Calculated properties

Crystal, Space group, System, Functional, Surface energy [J/m2]
Ga₁₅InN₁₆ (310) surface, "Im3̄m, No. 229", -, DFT (r2SCAN), 1.2
Mo₅Nb₂Ti₅ (112̄) surface, "C2/m, No. 12", -, DFT (r2SCAN), 2.6
Fe₇Mn₆ (011̄2) surface, "R3m, No. 160", -, DFT (r2SCAN), 2.2
LaMgAg, P-62m, (20-21) surface, DFT (r2SCAN), 0.9